MoPt₄ (space group I4/m, no. 87), (001) in-plane biaxial strain of +0.5% by DFT-PBEsol → lowest optical phonon at the zone centre (negative if imaginary) 116.8 cm⁻¹